Calculated properties

Task: estimate the B2GP-PLYP-D3(BJ)//ωB97X-D3(BJ) result for the gas-phase dissociative electron attachment e⁻ + Si(NMe2)3(OH) → Si(NMe2)3 + OH⁻ (remark: not checked against measurements).
Answer: 0 K thermochemical limit for the reaction 3.94 eV

Task: estimate the PBE0-D3(BJ)//ωB97X-D3(BJ) result for the gas-phase dissociative electron attachment e⁻ + Nb(NEt2)2 → Nb(NEt2)⁻ + NEt2 (remark: not checked against measurements).
Answer: 0 K thermochemical limit for the reaction 3.19 eV